DFT-HSE06 gives P substituting for Mo (4-fold site) in β′-MoO3 in P21/c (1 in 8) a theoretical HOMO-LUMO energy gap ΔEHL of 1.726 eV, a total magnetic moment per cell of 1 Bohr magnetons and a largest atomic spin magnetic moment of 0.581 Bohr magnetons. DFT-r2SCAN gives a neutral vacant Ti site (Va_Ti) (next to 1 C and 5 N) in C1 Cr1 N4 Ti4 in #12 (cell size N_atoms = 30) (remark: not the ground state) an electron spin polarization in an energy window around EF of -10.18 %, a total magnetic moment per cell of 6.074 Bohr magnetons and a largest atomic spin magnetic moment of 2.313 Bohr magnetons. HISS predicts that the (100) surface of Cd3 Mg2 S3 Se2 in #44 (film 6.2 angstroms in thickness) has an E_vac − E_VBM of 6.49 eV. DFT-PBEsol gives the (010) surface of As1 Ga1 In1 N1 in #8 (film 7.4 angstroms in thickness) an E_surf of 0.32 J/m^2.